{"formula": "In₃HgPd₄", "sg": "Im-3m", "case": "wavelength: 800, thickness: 10", "xc": "PBEsol", "chroma C*": 9, "solar absorptivity of a planar surface [%]": 31, "luminous transmittance T_lum at a film thickness of 10 nm [%]": 50, "width of the hyperbolic energy window [eV]": 0.00}
{"formula": "Sn₂RhBaSb", "sg": "I4mm", "case": "wavelength: 633, thickness: 10", "xc": "PBEsol", "chroma C*": 5, "solar absorptivity of a planar surface [%]": 44, "light transmittance τv of a layer of thickness 10 nm under daylight illumination [%]": 21, "width of the hyperbolic energy window [eV]": 0.00, "633 nm reflectivity contrast between light polarizations [points]": 10, "⟨σ_abs⟩/V over the 400–700 nm band for a small sphere in H₂O [μm² per μm³]": 15.8}
{"formula": "Y4ScSi3", "sg": "P-31m", "case": "wavelength: 633, thickness: 10", "xc": "r2SCAN", "chroma C*": 1, "solar absorptivity of a planar surface [%]": 52, "light transmittance τv of a layer of thickness 10 nm under daylight illumination [%]": 27, "width of the hyperbolic energy window [eV]": 0.00, "633 nm reflectivity contrast between light polarizations [points]": 0}
{"formula": "Ta₂Ti", "sg": "I4/mmm", "case": "wavelength: 633, thickness: 10", "xc": "PBE", "chroma C*": 6, "solar absorptivity of a planar surface [%]": 34, "luminous transmittance T_lum at a film thickness of 10 nm [%]": 35, "width of the hyperbolic energy window [eV]": 0.00}
{"formula": "PdCaSb", "sg": "Pnma", "case": "wavelength: 633, thickness: 10", "xc": "PBE", "chroma C*": 4, "solar absorptivity of a planar surface [%]": 54, "light transmittance τv of a layer of thickness 10 nm under daylight illumination [%]": 35, "width of the hyperbolic energy window [eV]": 0.00, "633 nm reflectivity contrast between light polarizations [points]": 18}
{"formula": "Sc2Rh4IrP2", "sg": "P4/mmm", "case": "wavelength: 450, thickness: 10", "xc": "PBEsol", "chroma C*": 3, "solar absorptivity of a planar surface [%]": 40, "light transmittance τv of a layer of thickness 10 nm under daylight illumination [%]": 19, "width of the hyperbolic energy window [eV]": 0.00, "450 nm reflectivity contrast between light polarizations [points]": 3}
{"formula": "hexagonal Ta₂N", "sg": "P-31m", "case": "wavelength: 633, thickness: 10", "xc": "PBEsol", "chroma C*": 3, "solar absorptivity of a planar surface [%]": 45, "luminous transmittance T_lum at a film thickness of 10 nm [%]": 19, "width of the hyperbolic energy window [eV]": 0.00}
{"formula": "stumpflite (PtSb)", "case": "wavelength: 633, thickness: 10", "xc": "r²SCAN+rVV10", "chroma C*": 5, "solar absorptivity of a planar surface [%]": 29, "light transmittance τv of a layer of thickness 10 nm under daylight illumination [%]": 24, "width of the hyperbolic energy window [eV]": 0.00, "633 nm reflectivity contrast between light polarizations [points]": 12}
{"formula": "ScMgCu4", "sg": "F-43m", "case": "wavelength: 633, thickness: 10", "xc": "PBE", "chroma C*": 7, "solar absorptivity of a planar surface [%]": 32, "light transmittance τv of a layer of thickness 10 nm under daylight illumination [%]": 28, "width of the hyperbolic energy window [eV]": 0.00, "633 nm reflectivity contrast between light polarizations [points]": 0, "⟨σ_abs⟩/V over the 400–700 nm band for a small sphere in H₂O [μm² per μm³]": 18.4}
{"formula": "ordered Ta₀.₅Nb₀.₅S₂", "sg": "P-6m2", "case": "wavelength: 633, thickness: 10", "xc": "r2SCAN", "chroma C*": 11, "solar absorptivity of a planar surface [%]": 68, "light transmittance τv of a layer of thickness 10 nm under daylight illumination [%]": 69, "width of the hyperbolic energy window [eV]": 0.00, "633 nm reflectivity contrast between light polarizations [points]": 4}
{"formula": "PdCaSr", "sg": "Pnma", "case": "wavelength: 633, thickness: 10", "xc": "PBE", "chroma C*": 17, "solar absorptivity of a planar surface [%]": 41, "light transmittance τv of a layer of thickness 10 nm under daylight illumination [%]": 48, "width of the hyperbolic energy window [eV]": 0.00, "633 nm reflectivity contrast between light polarizations [points]": 4}
{"formula": "SnCuIrMg", "sg": "F-43m", "case": "wavelength: 740, thickness: 10", "xc": "r²SCAN+rVV10", "chroma C*": 13, "solar absorptivity of a planar surface [%]": 36, "light transmittance τv of a layer of thickness 10 nm under daylight illumination [%]": 40, "width of the hyperbolic energy window [eV]": 0.00, "740 nm reflectivity contrast between light polarizations [points]": 0}
{"formula": "NbTe", "sg": "Fm-3m", "case": "wavelength: 633, thickness: 10", "xc": "PBEsol", "chroma C*": 15, "solar absorptivity of a planar surface [%]": 29, "light transmittance τv of a layer of thickness 10 nm under daylight illumination [%]": 38, "width of the hyperbolic energy window [eV]": 0.00, "633 nm reflectivity contrast between light polarizations [points]": 2, "CIELAB a* − b*": -14}
{"formula": "ordered Ta₀.₄Nb₀.₆", "sg": "Fmmm", "case": "wavelength: 827, thickness: 10", "xc": "r2SCAN", "chroma C*": 4, "solar absorptivity of a planar surface [%]": 31, "luminous transmittance T_lum at a film thickness of 10 nm [%]": 29, "width of the hyperbolic energy window [eV]": 0.00}
{"formula": "Rh₅ZrScP₂", "sg": "P4/mmm", "case": "wavelength: 450, thickness: 10", "xc": "PBEsol", "chroma C*": 1, "solar absorptivity of a planar surface [%]": 41, "light transmittance τv of a layer of thickness 10 nm under daylight illumination [%]": 17, "width of the hyperbolic energy window [eV]": 0.00, "450 nm reflectivity contrast between light polarizations [points]": 1}
{"formula": "Sn₂Pd₃Se₂", "sg": "R-3m", "case": "wavelength: 633, thickness: 10", "xc": "PBEsol", "chroma C*": 3, "solar absorptivity of a planar surface [%]": 45, "light transmittance τv of a layer of thickness 10 nm under daylight illumination [%]": 24, "width of the hyperbolic energy window [eV]": 0.00, "633 nm reflectivity contrast between light polarizations [points]": 1, "⟨σ_abs⟩/V over the 400–700 nm band for a small sphere in H₂O [μm² per μm³]": 13.9}
{"formula": "NbGa₂S₂", "sg": "R3m", "case": "wavelength: 633, thickness: 10", "xc": "r2SCAN", "chroma C*": 7, "solar absorptivity of a planar surface [%]": 39, "light transmittance τv of a layer of thickness 10 nm under daylight illumination [%]": 31, "width of the hyperbolic energy window [eV]": 0.94, "633 nm reflectivity contrast between light polarizations [points]": 4}
{"formula": "CoHf₆Te₂", "sg": "P-62m", "case": "wavelength: 633, thickness: 10", "xc": "r²SCAN+rVV10", "chroma C*": 2, "solar absorptivity of a planar surface [%]": 44, "light transmittance τv of a layer of thickness 10 nm under daylight illumination [%]": 24, "width of the hyperbolic energy window [eV]": 0.08, "633 nm reflectivity contrast between light polarizations [points]": 3}
{"formula": "Al₂Pd₂Ba", "sg": "P4/nmm", "case": "wavelength: 633, thickness: 10", "xc": "PBEsol", "chroma C*": 19, "solar absorptivity of a planar surface [%]": 31, "light transmittance τv of a layer of thickness 10 nm under daylight illumination [%]": 39, "width of the hyperbolic energy window [eV]": 0.00, "633 nm reflectivity contrast between light polarizations [points]": 13}
{"formula": "Al₂Pt₂Y", "sg": "I4/mmm", "case": "wavelength: 633, thickness: 10", "xc": "PBE", "chroma C*": 21, "solar absorptivity of a planar surface [%]": 32, "light transmittance τv of a layer of thickness 10 nm under daylight illumination [%]": 42, "width of the hyperbolic energy window [eV]": 0.00, "633 nm reflectivity contrast between light polarizations [points]": 2}
{"formula": "Rh₂RbP₂", "sg": "I4/mmm", "case": "wavelength: 633, thickness: 10", "xc": "r²SCAN+rVV10", "chroma C*": 10, "solar absorptivity of a planar surface [%]": 61, "light transmittance τv of a layer of thickness 10 nm under daylight illumination [%]": 43, "width of the hyperbolic energy window [eV]": 0.28, "633 nm reflectivity contrast between light polarizations [points]": 1}
{"formula": "AlSc₂Si₃", "sg": "Amm2", "case": "wavelength: 633, thickness: 10", "xc": "PBEsol", "chroma C*": 4, "solar absorptivity of a planar surface [%]": 40, "light transmittance τv of a layer of thickness 10 nm under daylight illumination [%]": 20, "width of the hyperbolic energy window [eV]": 0.00, "633 nm reflectivity contrast between light polarizations [points]": 9, "⟨σ_abs⟩/V over the 400–700 nm band for a small sphere in H₂O [μm² per μm³]": 12.5}
{"formula": "MoCrB2", "sg": "I-4m2", "xc": "r2SCAN", "chroma C*": 7, "L* colour parameter": 79, "a* value": 0.00, "yellowness (b*)": 7, "minimum plasma frequency over polarization directions [eV]": 2.14, "solar absorptivity of a planar surface [%]": 39}
{"formula": "Ba2Ge3AsF2", "sg": "P4mm", "case": "wavelength: 633, thickness: 10", "xc": "PBEsol", "chroma C*": 4, "solar absorptivity of a planar surface [%]": 53, "luminous transmittance T_lum at a film thickness of 10 nm [%]": 51, "width of the hyperbolic energy window [eV]": 0.69}
{"formula": "InZr₃C", "sg": "Pm-3m", "case": "wavelength: 450, thickness: 10", "xc": "PBEsol", "chroma C*": 8, "solar absorptivity of a planar surface [%]": 48, "light transmittance τv of a layer of thickness 10 nm under daylight illumination [%]": 15, "width of the hyperbolic energy window [eV]": 0.00, "450 nm reflectivity contrast between light polarizations [points]": 0}
{"formula": "Th₂BiSbN₂", "sg": "Pccm", "case": "wavelength: 1064, thickness: 10", "xc": "r2SCAN", "chroma C*": 13, "solar absorptivity of a planar surface [%]": 42, "light transmittance τv of a layer of thickness 10 nm under daylight illumination [%]": 70, "width of the hyperbolic energy window [eV]": 1.67, "1064 nm reflectivity contrast between light polarizations [points]": 69}
{"formula": "Tl₂BaSb", "sg": "P4/mmm", "case": "wavelength: 633, thickness: 10", "xc": "PBEsol", "chroma C*": 1, "solar absorptivity of a planar surface [%]": 32, "light transmittance τv of a layer of thickness 10 nm under daylight illumination [%]": 25, "width of the hyperbolic energy window [eV]": 0.00, "633 nm reflectivity contrast between light polarizations [points]": 1}
{"formula": "KBa2Cu3P3", "sg": "P-6m2", "case": "wavelength: 633, thickness: 10", "xc": "PBEsol", "chroma C*": 7, "solar absorptivity of a planar surface [%]": 62, "luminous transmittance T_lum at a film thickness of 10 nm [%]": 60, "width of the hyperbolic energy window [eV]": 0.24}
{"formula": "TiHf₂CaN₄", "sg": "R-3m", "case": "wavelength: 633, thickness: 10", "xc": "r2SCAN", "chroma C*": 35, "solar absorptivity of a planar surface [%]": 50, "light transmittance τv of a layer of thickness 10 nm under daylight illumination [%]": 66, "width of the hyperbolic energy window [eV]": 0.60, "633 nm reflectivity contrast between light polarizations [points]": 22}
{"formula": "YTe7", "sg": "Pm-3m", "case": "wavelength: 532, thickness: 10", "xc": "PBE", "chroma C*": 17, "solar absorptivity of a planar surface [%]": 12, "luminous transmittance T_lum at a film thickness of 10 nm [%]": 53, "width of the hyperbolic energy window [eV]": 0.00}
{"formula": "Nb₂HfTe₂", "sg": "P4/mmm", "case": "wavelength: 633, thickness: 10", "xc": "r²SCAN+rVV10", "chroma C*": 1, "solar absorptivity of a planar surface [%]": 51, "light transmittance τv of a layer of thickness 10 nm under daylight illumination [%]": 30, "width of the hyperbolic energy window [eV]": 0.19, "633 nm reflectivity contrast between light polarizations [points]": 3}
{"formula": "Al₂PdMg₃Ca₃", "sg": "P-62m", "case": "wavelength: 532, thickness: 10", "xc": "r2SCAN", "chroma C*": 1, "solar absorptivity of a planar surface [%]": 29, "light transmittance τv of a layer of thickness 10 nm under daylight illumination [%]": 34, "width of the hyperbolic energy window [eV]": 0.00, "532 nm reflectivity contrast between light polarizations [points]": 21}